Simulation summary

formula & space group & case & theory & remark & result \\
\hline
(101) surface of α-cristobalite SiO$_{2}$ with a single-silanol density of 4.9 nm⁻² & - & etch step (*CH2)(*O)2SiF + HF(g) + HF(g) → (*CH2)(*O)SiF2 + *OH + HF(g) (HF breaking the Si-O back bond, with a second HF as the proton's relay; CH2 in place of one of the site's O neighbours), 1.63 nm² cell & HSE06-D3(BJ)//r2SCAN+rVV10 with a ωB97M-V cluster correction & r2SCAN+rVV10 missed its lab check on barriers; a higher saddle may lie on the way & activation energy from the adsorbed state 1.85 eV; ΔE$_{TS}$ vs. isolated reactants 0.58 eV; backward barrier from the surface-bound products 0.91 eV \\
β-Si3N4 & P63/m & Os on Si's site, net spin 1 μB at charge -5 and 0 μB at charge -6 & HSE06 hybrid DFT & an unsure charge correction; such values missed their lab check & luminescence band width at 0 K for capture of a hole by the defect with charge -6 0.51 eV \\
one Ca atom on free-standing graphene with a four-atom hole (one C and its three neighbours) & - & - & r2SCAN+rVV10 & this method missed its lab check & binding energy at the most stable site, relative to the free atom (positive = bound) 4.36 eV; energy of the transition state for crossing the sheet, with the free atom as zero -3.62 eV; energy at the most stable site relative to bulk Ca -2.12 eV; E$_{f}$ of the penetration transition state (μ_Ca = bulk Ca) -1.39 eV; energy of the most strongly bound site measured from the adatom state on the pristine sheet -3.16 eV; transition-state energy of through-layer migration, adatom on the pristine layer as reference -2.43 eV \\
gas-phase reaction SeH(vinyl) → SeH2 + C2H2 & - & - & r2SCAN-D4//PBE0-D3(BJ) & not checked against measurements & one-step activation enthalpy at 298 K 311.2 kJ/mol \\
process Br$_{2}$ + Ga(OH)$_{2}$(SbH$_{2}$)(H$_{2}$O) → SbH$_{2}$Br + GaBr(OH)$_{2}$(H$_{2}$O) in the aqueous phase & - & undissociated molecules at 1 mol/L in pure water, no explicit solvent & r2SCAN-D4/SMD//B3LYP-D4 & checked against only a few measurements & change in Gibbs energy on reaction at 25 °C -260.2 kJ/mol \\
Sc/Ta co-substituted Pca2₁ HfO$_{2}$ (Sc on 12.5% of cation sites, Ta on 12.5% of cation sites) & - & stress-free, one quasi-random Hf24Sc4Ta4O64 cell & r2SCAN+rVV10 & - & cell volume per cation 32.71 Å^3; mean polar shift of the anions from ideal fluorite positions 0.285 Å \\
3C-silicon carbide & F$\bar{4}$3m & Au$_\text{i}$ & r2SCAN meta-GGA & - & Q$_{Bader}$(Au), q = +1 -0.20 e \\
Ta(NMe2)5 adsorbed on hydroxylated monoclinic ZrO2(-111), with 4.5 bridging OH per nm² & - & coverage 0.75 per nm², intact & r2SCAN+rVV10 & at best metastable, as a reacted form is lower in r2SCAN+rVV10; a bond of the surface opens & d$_{min}$(Ta_ads-O_surf) 2.19 Å; minimum H-bond length, surface O-H···N (H···acceptor distance) 1.83 Å; largest-magnitude change in Ta-N bond length on adsorption (signed) 0.092 Å; largest-magnitude change in C-N bond length on adsorption (signed) -0.023 Å; largest-magnitude change in C-H bond length on adsorption (signed) 0.019 Å \\